DFT results

[HSE06 on r2SCAN geometries] low-density a-InGaZnO₄ model with ρ = 5.24 g·cm⁻³, Zn atom (bonded to 4 O; 3.80 Å from the defect) at interstitial H (charge -1; as H on metal; nearest metals Zn at 1.8 Å, In at 1.9 Å, In at 2.8 Å, Ga at 2.8 Å and In at 3.1 Å) (remark: such values missed their lab check; a learned potential made the glass; usually not the lowest form at this charge): ⁶⁷Zn quadrupolar coupling constant C_Q = 26.6 MHz
[transition-state theory on HSE06-D3(BJ)//r2SCAN+rVV10 with a ωB97M-V cluster correction] α-quartz SiO2(10-10) with 7.6 vicinal silanols per nm², etch step (*O)3Si(OH) + HF(g) + NH3(g) → (*O)2SiF(OH) + *OH + NH3(g) (HF breaking the Si-O back bond, with NH3 as the proton's relay), 1.31 nm² cell (remark: r2SCAN+rVV10 missed its lab check on barriers; the products lie above the transition state): decadic logarithm of the barrier-crossing rate constant in s⁻¹ from the adsorbed state at 25 °C = -12.7, decadic logarithm of the barrier-crossing rate constant in s⁻¹ from the adsorbed state at 250 °C = -2.1, decadic logarithm of the barrier-crossing rate constant in s⁻¹ from the adsorbed state at 600 °C = 3.5
[r2SCAN+rVV10] HF/hydroxylated m-HfO₂(001), θ(HF) = 3.8 nm⁻², bridging OH before adsorption 7.6 nm⁻², surface unit cell of 1.05 nm² (remark: from a provisional projection): ⟨ICOHP⟩ of intact Hf–O back bonds, before modification, surface Hf sites taking up 1 added F = -5.05 eV, final-state average ICOHP of the unbroken back bonds to O of surface Hf atoms having 1 added F neighbors = -4.31 eV
[r2SCAN on r2SCAN+rVV10 geometries] Ru(0001) surface with a monolayer of hydrogen adsorbed at fcc hollow sites, surface Ru atom (bonded to H and 12 Ru; 2.1 Å below the adsorbate-free surface's top heavy atom; one of 3 alike) beside reacted SiI4 (split into I3Si (on Ru) and I (on Ru)), adsorbate coverage of 0.99 per nm² (remark: other products may be lower): Bader charge on Ru in the ground state = 0.05 e, final-state partial charge on Ru from Bader analysis, including the charge of the core hole = -0.25 e